Within r2SCAN, Zr on Hf's site next to a vacancy of O in monoclinic HfO2 (space group P21/c) (on the O site with 4 Hf neighbours at a mean 2.20 Å, net spin 1 μB at charge -1 and 0 μB at charge -2) (remark: the spin is unsure; one charge would lose its carrier to a band; such barriers missed their lab check, and real ones can be far lower) is found to have a height of the crossing point above the initial-state minimum in the configuration coordinate diagram, electron capture at q = -1 of 0.22 eV and a Marcus-theory energy barrier to electron capture, initial charge -1 of 0.21 eV.
F on the O site in monoclinic zirconia (space group P2_1/c) (charge +1, on the O site with 3 Zr at 2.05 to 2.16 Å) was studied in r2SCAN (remark: such values missed their lab check), where its initial-state shift in O 1s core-electron binding energy (ΔCEBE) from its perfect-crystal value, for a single atom 2.5 Å from the defect center equals 0.31 eV, its initial-state shift in O 1s core-electron binding energy (ΔCEBE) from its perfect-crystal value, for a single atom 2.6 Å from the defect center equals 0.22 eV, its initial-state shift in O 1s core-electron binding energy (ΔCEBE) from its perfect-crystal value, for a single atom 2.7 Å from the defect center equals 0.20 eV, its initial-state O 1s core-level shift (CLS) in binding energy vs. pristine bulk, mean over 3 atoms 2.8 Å from the defect centre equals 0.21 eV, its initial-state O 1s core-level shift (CLS) in binding energy vs. pristine bulk, mean over 2 atoms 2.9 Å from the defect centre equals 0.20 eV and its initial-state shift in O 1s core-electron binding energy (ΔCEBE) from its perfect-crystal value, for a single atom 3.0 Å from the defect center equals 0.20 eV.
Within r2SCAN with semicore states, an O atom (bonded to 3 In and 1 Ga at 1.85 to 2.58 Å) in amorphous oxide with a metal composition of In:Ga:Zn = 2:1:1 (defect-free, quenched sample 7) (remark: such values missed their lab check; a learned potential made the glass; the sign means little, as η is near 1) is found to have a ¹⁷O QCC (C_Q) of 2.14 MHz.
the gas-phase abstraction Ir(MeCp)(cod) + H → Ir(cyclo[C(CH2)CHCHCHCH])(cod) + H2 (cod: 1,5-cyclooctadiene) was studied in PBE0-D3(BJ)//ωB97X-D3(BJ) (remark: the same calculation in ωB97M-V missed its lab check on activation energies), where its activation enthalpy at 298 K relative to the separated reactants on the doublet surface equals 14.4 kJ/mol.
the gas-phase dissociative electron attachment e⁻ + IrBr(CO)2 → Ir(CO)2 + Br⁻ was studied in ωB97M-V//ωB97X-D3(BJ) (remark: not checked against measurements), where its 0 K thermochemical limit for the reaction equals -0.06 eV.
Within RPBE//rev-vdW-DF2, the surface reaction SiH2Br2_ads → SiHBr2_ads + H_ads on single-crystal Mo(110) (remark: it probably has a faster way to split; the saddle is mainly another motion than the bond's breaking; further bonds break past the saddle) is found to have an activation energy (Ea) relative to the adsorbed reactant state of 0.19 eV and an energy of the activated complex relative to the reactant in the gas phase of -1.46 eV.
A substitutional Al atom neighboring interstitial O in silicon (Si) (in its lowest form at each charge) was studied in DD-r2SCAN, where its lowest principal value of the defect elastic dipole, q = -1, Fermi energy at the valence-band maximum (expansion positive) equals 5.7 eV, its median eigenvalue of Pij for q = -1 and EF = Ev (positive = lattice expansion) equals 5.9 eV and its maximum principal elastic dipole, charge -1, EF − E_VBM = 0 (positive for expansion) equals 18.2 eV.
Within ωB97M-V//ωB97X-D3(BJ), the gas-phase dissociation SiF3(Me-amd)⁺ → SiF3⁺ + Me-amd (Me-amd: N,N'-dimethylacetamidinato) (remark: not checked against measurements) is found to have a dissociation energy D_0 of 5.30 eV.